Computed values

the first intermediate in the aqueous cleavage of the Si-N bond of SiH2(NH2)-NHSiH3 (a cluster model of hydrogen-rich nitride or polysilazane) by water, 3 further explicit waters, in pure water, associative path; at this point: adduct
functional: ωB97M-V/SMD//B3LYP-D4
Si-N Wiberg bond order (bond to the leaving group): 0.74
intrinsic atomic orbital charge on the central Si: 1.26 e
intrinsic atomic orbital charge on the leaving N: -1.17 e
Si-O Wiberg bond order (new bond): 0.56

first intermediate (IM1) in the aqueous reaction of the OH⁻ ion with Si(NH2)F2-N(SiH3)2 (silicon nitride cluster model, Si-N cleavage), 3 further explicit waters, etchant at 1 mol/L, associative path; at this point: adduct
functional: ωB97M-V/SMD//B3LYP-D4
Si-N Wiberg bond order (bond to the leaving group): 0.69
intrinsic atomic orbital charge on the central Si: 1.85 e
intrinsic atomic orbital charge on the leaving N: -1.32 e
Si-O Wiberg bond order (new bond): 0.67

first intermediate formed when aqueous NH3 cleaves the Si-N bond of the silicon nitride model cluster Si(OH)3-NHSiH3, 3 further explicit waters, etchant at 1 mol/L, associative path; at this point: adduct
functional: ωB97M-V/SMD//B3LYP-D4
Si-N Wiberg bond order (bond to the leaving group): 0.74
intrinsic atomic orbital charge on the central Si: 1.81 e
intrinsic atomic orbital charge on the leaving N: -1.18 e

sixth transition state in the aqueous cleavage of the Si-N bond of Si(NH2)3-NHSiF3 (a cluster model of silicon nitride) by HF with H3O⁺, 3 further explicit waters, etchant at 1 mol/L, its parts already together, associative path; at this point: Si-N breaks
functional: ωB97M-V/SMD//B3LYP-D4
Si-N Wiberg bond order (bond to the leaving group): 0.18
intrinsic atomic orbital charge on the central Si: 1.81 e
intrinsic atomic orbital charge on the leaving N: -1.03 e

fifth transition state in the aqueous cleavage of the Si-N bond of Si(NH2)2F-NHSiH3 (a cluster model of silicon nitride) by water (helped by H2SO4), 3 further explicit waters, etchant at 1 mol/L, its parts already together, associative path; at this point: 2 H transfers
functional: ωB97M-V/SMD//B3LYP-D4
Si-N Wiberg bond order (bond to the leaving group): 0.59
intrinsic atomic orbital charge on the central Si: 1.78 e
intrinsic atomic orbital charge on the leaving N: -1.14 e

fourth transition state in the aqueous cleavage of the Si-N bond of Si(NH2)2(OH)-NHSiH3 (a cluster model of silicon nitride) by water (helped by ethylenediamine), 3 further explicit waters, etchant at 1 mol/L, associative path; at this point: Si-N breaks
functional: ωB97M-V/SMD//B3LYP-D4
Si-N Wiberg bond order (bond to the leaving group): 0.19
intrinsic atomic orbital charge on the central Si: 1.76 e
intrinsic atomic orbital charge on the leaving N: -0.99 e

first intermediate in the aqueous cleavage of the Si-N bond of Si(OH)2-NH in the ring Si(OH)2NH(SiH2NH)3 (a cluster model of silicon nitride) by water, 3 further explicit waters, in pure water, associative path; at this point: adduct
functional: ωB97M-V/SMD//B3LYP-D4
Si-N Wiberg bond order (bond to the leaving group): 0.73
intrinsic atomic orbital charge on the central Si: 1.79 e
intrinsic atomic orbital charge on the leaving N: -1.18 e

TS2 of aqueous Si-N scission by OH⁻ (silicon nitride modeled as the cluster Si(OH)3-NHSiF3), 3 further explicit waters, etchant at 1 mol/L, associative path; at this point: H transfer
functional: ωB97M-V/SMD//B3LYP-D4
Si-N Wiberg bond order (bond to the leaving group): 0.37
intrinsic atomic orbital charge on the central Si: 1.86 e
intrinsic atomic orbital charge on the leaving N: -1.04 e

second intermediate species in Si–N bond rupture through attack of OH⁻ on Si(OH)3-NH2 (a molecular model of silicon nitride) in aqueous medium, 3 further explicit waters, etchant at 1 mol/L, associative path; at this point: adduct
functional: ωB97M-V/SMD//B3LYP-D4
Si-N Wiberg bond order (bond to the leaving group): 0.37
intrinsic atomic orbital charge on the central Si: 1.85 e
intrinsic atomic orbital charge on the leaving N: -0.76 e

third transition state in the aqueous cleavage of the Si-N bond of Si(NH2)2(OH)-NHSiH3 (a cluster model of silicon nitride) by H2O2 (keeping its O-O bond), 3 further explicit waters, etchant at 1 mol/L, associative path; at this point: H transfer
functional: ωB97M-V/SMD//B3LYP-D4
Si-N Wiberg bond order (bond to the leaving group): 0.42
intrinsic atomic orbital charge on the central Si: 1.76 e
intrinsic atomic orbital charge on the leaving N: -0.94 e

TS2 of Si-N scission by NH3(aq) (silicon nitride modeled as the cluster Si(NH2)3-N(SiH3)2), 3 further explicit waters, etchant at 1 mol/L, associative path; at this point: Si-N forms
functional: ωB97M-V/SMD//B3LYP-D4
Si-N Wiberg bond order (bond to the leaving group): 0.60
intrinsic atomic orbital charge on the central Si: 1.69 e
intrinsic atomic orbital charge on the leaving N: -1.32 e
Si-N Wiberg bond order (forming bond): 0.18

first transition state (TS1) of Si–N bond cleavage by H2O, assisted by H3PO4, in the Si(NH2)3-NHCH3 cluster model of SiCN in water, 3 further explicit waters, etchant at 1 mol/L, associative path; at this point: Si-O forms
functional: ωB97M-V/SMD//B3LYP-D4
Si-N Wiberg bond order (bond to the leaving group): 0.51
intrinsic atomic orbital charge on the central Si: 1.74 e
intrinsic atomic orbital charge on the leaving N: -0.63 e
Si-O Wiberg bond order (forming bond): 0.17

the fourth transition state in the aqueous cleavage of the Si-N bond of Si(NH2)3-NHCH3 (a cluster model of SiCN) by HF with H3O⁺, 3 further explicit waters, etchant at 1 mol/L, its parts already together, associative path; at this point: Si-F forms
functional: ωB97M-V/SMD//B3LYP-D4
Si-N Wiberg bond order (bond to the leaving group): 0.51
intrinsic atomic orbital charge on the central Si: 1.73 e
intrinsic atomic orbital charge on the leaving N: -0.63 e
Si-F Wiberg bond order (forming bond): 0.15

fourth transition state in the aqueous cleavage of the Si-N bond of SiCl(OH)2-NHSiH3 (a cluster model of nitride with leftover Cl) by water, 3 further explicit waters, in pure water, associative path; at this point: Si-N breaks
functional: ωB97M-V/SMD//B3LYP-D4
Si-N Wiberg bond order (bond to the leaving group): 0.17
intrinsic atomic orbital charge on the central Si: 1.76 e
intrinsic atomic orbital charge on the leaving N: -0.98 e

the first intermediate in the aqueous cleavage of the Si-N bond of Si(NHSiH3)2(NH2)-NHSiH3 (a cluster model of silicon nitride) by water (helped by H3PO4), 3 further explicit waters, etchant at 1 mol/L, associative path; at this point: adduct
functional: ωB97M-V/SMD//B3LYP-D4
Si-N Wiberg bond order (bond to the leaving group): 0.69
intrinsic atomic orbital charge on the central Si: 1.71 e
intrinsic atomic orbital charge on the leaving N: -1.15 e
Si-O Wiberg bond order (new bond): 0.43

the first intermediate in the aqueous cleavage of the Si-N bond of Si(NH2)3-NHSi(NH2)3 (a cluster model of silicon nitride) by HF, 3 further explicit waters, etchant at 1 mol/L, associative path; at this point: adduct
functional: ωB97M-V/SMD//B3LYP-D4
Si-N Wiberg bond order (bond to the leaving group): 0.72
intrinsic atomic orbital charge on the central Si: 1.77 e
intrinsic atomic orbital charge on the leaving N: -1.20 e
Si-F Wiberg bond order (new bond): 0.48

third transition state in the aqueous cleavage of the Si-N bond of Si(NH2)3-N(CH3)SiH3 (a cluster model of SiCN) by F⁻, 3 further explicit waters, etchant at 1 mol/L, associative path; at this point: Si-N breaks
functional: ωB97M-V/SMD//B3LYP-D4
Si-N Wiberg bond order (bond to the leaving group): 0.12
intrinsic atomic orbital charge on the central Si: 1.82 e
intrinsic atomic orbital charge on the leaving N: -0.84 e

TS2 of aqueous Si-N scission by OH⁻ (silicon nitride modeled as the cluster Si(NH2)3-NHSiH3), 3 further explicit waters, etchant at 1 mol/L, associative path; at this point: H transfer
functional: ωB97M-V/SMD//B3LYP-D4
Si-N Wiberg bond order (bond to the leaving group): 0.43
intrinsic atomic orbital charge on the central Si: 1.70 e
intrinsic atomic orbital charge on the leaving N: -1.04 e

fourth intermediate in the aqueous cleavage of the Si-N bond of Si(NH2)2F-N(SiH3)2 (a cluster model of silicon nitride) by H3PO4, 3 further explicit waters, etchant at 1 mol/L, associative path; at this point: adduct
functional: ωB97M-V/SMD//B3LYP-D4
Si-N Wiberg bond order (bond to the leaving group): 0.61
intrinsic atomic orbital charge on the central Si: 1.79 e
intrinsic atomic orbital charge on the leaving N: -1.32 e

third saddle point on the path by which water, aided by H3PO4, cleaves the Si–N bond of the silicon nitride model compound Si(NH2)(OH)2-NH2 in aqueous solution, 3 further explicit waters, etchant at 1 mol/L, associative path; at this point: 2 H transfers
functional: ωB97M-V/SMD//B3LYP-D4
Si-N Wiberg bond order (bond to the leaving group): 0.40
intrinsic atomic orbital charge on the central Si: 1.83 e
intrinsic atomic orbital charge on the leaving N: -0.77 e

the third transition state in the aqueous cleavage of the Si-N bond of Si(NHSiH3)(NH2)2-NHSiH3 (a cluster model of silicon nitride) by water (helped by H3PO4), 3 further explicit waters, etchant at 1 mol/L, associative path; at this point: 2 H transfers
functional: ωB97M-V/SMD//B3LYP-D4
Si-N Wiberg bond order (bond to the leaving group): 0.79
intrinsic atomic orbital charge on the central Si: 1.73 e
intrinsic atomic orbital charge on the leaving N: -1.19 e

fifth transition state in the aqueous cleavage of the Si-N bond of SiF3-N(SiH3)2 (a cluster model of silicon nitride) by H2SO4, 3 further explicit waters, etchant at 1 mol/L, its parts already together, associative path; at this point: Si-N breaks
functional: ωB97M-V/SMD//B3LYP-D4
Si-N Wiberg bond order (bond to the leaving group): 0.08
intrinsic atomic orbital charge on the central Si: 2.00 e
intrinsic atomic orbital charge on the leaving N: -1.16 e

TS1 of Si-N scission by HF(aq) (silicon nitride modeled as the cluster Si(OH)3-NHSi(OH)3), 3 further explicit waters, etchant at 1 mol/L, associative path; at this point: Si-F forms
functional: ωB97M-V/SMD//B3LYP-D4
Si-N Wiberg bond order (bond to the leaving group): 0.56
intrinsic atomic orbital charge on the central Si: 1.91 e
intrinsic atomic orbital charge on the leaving N: -0.98 e
Si-F Wiberg bond order (forming bond): 0.17

TS1 of Si-N scission by H3PO4(aq) (silicon nitride modeled as the cluster Si(OH)3-NHSiH3), 3 further explicit waters, etchant at 1 mol/L, associative path; at this point: Si-O forms
functional: ωB97M-V/SMD//B3LYP-D4
Si-N Wiberg bond order (bond to the leaving group): 0.55
intrinsic atomic orbital charge on the central Si: 1.90 e
intrinsic atomic orbital charge on the leaving N: -0.94 e
Si-O Wiberg bond order (forming bond): 0.07